First-principles data

monoclinic Ti4Te5 (space group No. 12) by r2SCAN+rVV10 => formation energy from the elements -0.9 eV/atom
rhombohedral MnSiO3 (space group No. 148) by r2SCAN+U => formation energy from the elements -2.6 eV/atom; vs experimental value: MnSiO3 (rhodonite, P-1): formation enthalpy = -1320.9 kJ/mol (298.15 K)